HSE06 gives the (11-20) surface of Sc4Ru2ZnGa (R-3m, rhombohedral) (6.9 Å thick layer) a calculated band gap of 0.0 eV.